compound & functional & remark & log10 of the forward rate constant in site⁻¹ s⁻¹ at 200 °C and unit coverages & log10 of the forward rate constant in site⁻¹ s⁻¹ at 300 °C and unit coverages & log10 of the forward rate constant in site⁻¹ s⁻¹ at 400 °C and unit coverages & log10 k_b (s⁻¹ per site, unit coverages) at 300 °C \\
\hline
surface step CHC(O)CHCC* + O* → CCCHC(C)O* + OH* on the (100) face of rhodium & harmonic transition-state theory on rev-vdW-DF2 & this method missed its lab check on barriers & 5.3 & 6.7 & 7.7 & 5.4 \\